Simulation summary

cobalt tungsten nitride (Co3WN5) in C222_1, orthorhombic
functional: r2SCAN
V/N: 12 Å³/atom

lutetium technetium nitride (LuTcN3) in Pnma, orthorhombic
functional: r2SCAN
net spin moment: 0.0 Bohr magnetons per atom

calcium titanium selenide (CaTiSe2) in P2_1/m, monoclinic
functional: r2SCAN
net spin moment: 0.0 Bohr magnetons per atom

orthorhombic MnCoSi in Pnma, (101) surface
functional: r2SCAN
surface energy σ: 1.9 J/m²